Computed values

Q: What does LDA give for Al₂B₃N₃P₂ (space group Cm, no. 8) (at 10 GPa)?
A: The hole mass (harmonic mean over directions) is 0.450 m_e.

Task: estimate the SCAN result for AlBN2 (space group P-6m2) (remark: doubtful: it includes the strain energy of another functional's geometry).
Answer: energy of formation -0.6 eV per atom

Q: What does PBEsol give for In₃Ga₃P₅As (space group P3m1, no. 156) (+3% shear strain between [1-100] and [0001]) (remark: doubtful: the gap is so narrow that the bands may be crossed or inverted)?
A: The calculated smallest direct gap is 0.056 eV.

Task: estimate the PBE+D3(BJ) result for RbPb₂I₅ (space group I4/mcm, no. 140).
Answer: volume 39 Å³ per atom

Task: estimate the PET-OMat-S+D3(BJ) (machine-learned potential) result for Sc₄InN₅ (space group I4/m, no. 87).
Answer: lowest optical phonon at the zone centre (negative if imaginary) 174.3 cm⁻¹

Task: estimate the PET-OMAD-S (machine-learned potential) result for Sc₃TiN₄ (space group Pm3̄m, no. 221) (-1.5% biaxial strain in the (110) plane).
Answer: volume 10 Å³ per atom

Task: estimate the r²SCAN result for Ir₂Si (space group P6₃/mmc, no. 194) (on the lattice of Ni2Si).
Answer: mean distance to the nearest neighbour 2.311 Å and mean distance from the Ir site to its first shell of neighbours 2.499 Å

Q: What does PBE give for Sn₂CGe (space group P3m1, no. 156) (+2% uniaxial strain along [0001])?
A: The mean transverse strain is -0.463 %.

Q: What does r²SCAN give for Sr2HfRuO6 (space group I4/m)?
A: The lattice constant a is 5.643 Å, the lattice constant c is 8.078 Å, the density is 7.111 g/cm³ and the mean distance to the nearest neighbour is 2.124 Å.

Q: What does r²SCAN give for YFeGeO₅ (space group P1, no. 1)?
A: The calculated gap between filled and empty bands at the mesh's k-points, which can be wider than the band gap (0 if under 0.1 eV) is 1.31 eV.

Task: estimate the PET-OMat-S (machine-learned potential) result for Pt₄GeSi₃ (space group Pm, no. 6) (at 16 GPa).
Answer: volume 15 Å³ per atom

Task: estimate the PBE result for PtNi2Cu (space group P-6m2).
Answer: volume 13 Å³ per atom

Task: estimate the PBEsol result for Mg4Zn3O7 (space group C2/m) (C2/m order with 43% unlike pairs).
Answer: energy relative to the Cm order 1.690 meV/atom

Q: What does MS2 give for CaZnAsI (space group Pmm2, no. 25)?
A: The calculated smallest direct gap is 1.741 eV.

Q: What does PET-OMat-S (machine-learned potential) give for HfTiZr2S8 (space group C222) (+3% biaxial strain in the (100) plane)?
A: The volume is 24 Å³ per atom.

Q: What does PBE give for InGaAs₂ (space group P3m1, no. 156) (-1% biaxial strain in the (0001) plane)?
A: The lattice constant a is 4.168 Å, the lattice constant c is 6.985 Å, the density is 5.283 g/cm³, the mean distance to the nearest neighbour is 2.533 Å, the shortest distance from As to its first shell of neighbours is 2.493 Å and the longest distance from As to its first shell of neighbours is 2.678 Å.